First-principles data

crystal; space group; method; remark; top zone-centre optical mode [cm^-1]
AgCuF6 (silver copper fluoride); R-3, No. 148; r2SCAN; without LO-TO splitting; 514
Zr6Ti12O (zirconium titanium oxide); R-3m, No. 166; MACE-MPA-0 (machine-learned potential); without LO-TO splitting; 482
Ga2AlAs3 (gallium aluminum arsenide); Cc, No. 9; MACE-MPA-0 (machine-learned potential); without LO-TO splitting; 325
TiCo2Al3 intermetallic; P4/mmm, No. 123; PBEsol; without LO-TO splitting; 399
Mn2FeAl3 intermetallic; P4/mmm, No. 123; PBEsol; without LO-TO splitting; 364
ScFe6Ge4 (scandium iron germanide); R-3m, No. 166; PBEsol; "not the ground state; without LO-TO splitting"; 341
Ca2LaTaO6 (calcium lanthanum tantalum oxide); C2/m, No. 12; PBEsol; without LO-TO splitting; 762
Cs2TeCl4Br2; I4/mmm, No. 139; PBEsol; without LO-TO splitting; 263
MgScPd4Ga2 intermetallic; R-3m, No. 166; PBEsol; without LO-TO splitting; 288
RuCo4Si5 (ruthenium cobalt silicide); P4/mmm, No. 123; PBEsol; without LO-TO splitting; 459
RuRhCoAl intermetallic; P3m1, No. 156; PET-OMat-S (machine-learned potential); without LO-TO splitting; 364
Sn2OFBr; Cmme; PBEsol; without LO-TO splitting; 417
FePtPdNi intermetallic; R3m, No. 160; PET-OMat-S (machine-learned potential); without LO-TO splitting; 252
Ta3Mo5 intermetallic; I4mm, No. 107; PET-OMAD-S (machine-learned potential); without LO-TO splitting; 248
Ta2Pt intermetallic; I4/mmm, No. 139; EAM (force field); "doubtful: it relaxed to a cell whose proportions differ from the given one's by over 8%; without LO-TO splitting"; 133
YZn2Ga2; P4/nmm; SevenNet-0 (machine-learned potential); without LO-TO splitting; 239